triclinic C4H12F4O2Se2Sn2 (space group P-1) by r2SCAN+D3(BJ) => reciprocal of the direction-averaged inverse hole effective mass 2.291 mₑ
monoclinic KRbCd2Rh2Cl12 (space group C2) by r2SCAN meta-GGA (remark: doubtful) => reciprocal of the direction-averaged inverse hole effective mass 3.510 mₑ
cubic CsBaHgBi (space group F-43m), on the lattice of RbBaHgBi by DFT (PBEsol) => reciprocal of the direction-averaged inverse hole effective mass 0.292 mₑ
triclinic C10H6Cl2N2S2 (space group P-1), at 2 GPa by SCAN+rVV10 => reciprocal of the direction-averaged inverse hole effective mass 3.910 mₑ
Li5HF4 (space group R-3m), +4.5% biaxial strain in the (0001) plane, other dimensions held by r2SCAN meta-GGA => reciprocal of the direction-averaged inverse hole effective mass 1.685 mₑ, E_strained − E_unstrained 14.66 meV per atom, mean in-plane stress σ_∥ (positive = tensile) 6.980 GPa
NaLiZnS2 (space group P3m1), +1.5% biaxial strain in the (0001) plane by DFT (PBEsol) => reciprocal of the direction-averaged inverse hole effective mass 0.683 mₑ, E_strained − E_unstrained 2.778 meV per atom, mean in-plane stress σ_∥ (positive = tensile) 1.613 GPa
orthorhombic Li3PSe4 (space group Pmn21), -0.8% biaxial strain in the (010) plane by rMS-RPBEl => reciprocal of the direction-averaged inverse hole effective mass 1.283 mₑ
monoclinic Sr2CPNIBr (space group Pm), on the lattice of Ba2CPNIBr by HLE17 (remark: doubtful) => reciprocal of the direction-averaged inverse hole effective mass 3.058 mₑ
H3PSe4 (space group Cm) by TASK => reciprocal of the direction-averaged inverse hole effective mass 1.351 mₑ
SrCuSeF (space group P4/nmm) by r2SCAN+D3(BJ) => reciprocal of the direction-averaged inverse hole effective mass 0.765 mₑ
orthorhombic Hf2TiSiO8 (space group Cmm2), -1% biaxial strain in the (001) plane by DFT-LDA => reciprocal of the direction-averaged inverse hole effective mass 2.106 mₑ
CH4N2O (space group P21212), at 2 GPa by vdW-DF3-opt2 => reciprocal of the direction-averaged inverse hole effective mass 3.593 mₑ
rhombohedral SrLa2HfO6 (space group R-3) by r2SCAN meta-GGA => reciprocal of the direction-averaged inverse hole effective mass 1.702 mₑ, isotropic shear modulus μ (Hill approximation) 53.72 GPa, VRH-averaged elastic modulus E 137.2 GPa, elastic constant C11 219.8 GPa, elastic constant C12 99.45 GPa
fergusonite GdNbO4, +2% uniaxial strain along [010] by DFT (PBEsol) => reciprocal of the direction-averaged inverse hole effective mass 1.606 mₑ, maximum local spin moment 6.873 μ_B, E_strained − E_unstrained 2.652 meV per atom, tension-positive uniaxial stress 3.370 GPa
cubic SrCaY4O8 (space group F-43m), -0.8% biaxial strain in the (001) plane by DFT (PBEsol) (remark: doubtful) => reciprocal of the direction-averaged inverse hole effective mass 1.524 mₑ
LaZrNbO6 (space group P-31c), on the lattice of LaTiNbO6 by TM => reciprocal of the direction-averaged inverse hole effective mass 0.987 mₑ
C4H4GaI3N2 (space group P-1), -3.6% biaxial strain in the (010) plane by r2SCAN+D4 (remark: doubtful) => reciprocal of the direction-averaged inverse hole effective mass 1.766 mₑ
orthorhombic Sc2TaNbO8 (space group Pnc2), at 4 GPa by r2SCAN meta-GGA (remark: doubtful) => reciprocal of the direction-averaged inverse hole effective mass 2.016 mₑ
cubic BaSr3O4 (space group Pm-3m) by TASK => reciprocal of the direction-averaged inverse hole effective mass 0.937 mₑ
cubic PtN2 (space group Pa-3) by WC => reciprocal of the direction-averaged inverse hole effective mass 0.277 mₑ
trigonal Mg3Zn3Se5Te (space group P3m1) by r2SCAN meta-GGA => reciprocal of the direction-averaged inverse hole effective mass 0.342 mₑ
tetragonal BaSrCa2S8 (space group P422) by r2SCAN meta-GGA => reciprocal of the direction-averaged inverse hole effective mass 0.507 mₑ
rhombohedral COTe (space group R3m), at 0.5 GPa by HLE17 (remark: doubtful) => reciprocal of the direction-averaged inverse hole effective mass 1.969 mₑ
hexagonal GeSnSeTe (space group P63mc) by r2SCAN+rVV10 => reciprocal of the direction-averaged inverse hole effective mass 0.461 mₑ